formula & system & functional & remark & log10 of the uptake selectivity for W(110) over SiO2 (ratio of rates) at 250 °C & log10 of the uptake selectivity for W(110) over SiO2 (ratio of rates) at 350 °C \\
\hline
bare W(110) vs. a-SiO2 (4.1 OH/nm²) & initial uptake of (2,4-dimethylpentadienyl)(ethylcyclopentadienyl)ruthenium with no inhibitor, p_precursor = 10 Pa & transition-state theory on rev-vdW-DF2//r2SCAN+rVV10 (no better than guessing on published processes) & this method missed its lab check on sticking probabilities; first steps on ideal surfaces, not a film's selectivity; one patch of a glass that a learned potential made; the slab has a lower form; this approach missed its lab check on selectivity; uptake on SiO2 is rough; uptake on W(110) may be too high & 8.1 & 6.6 \\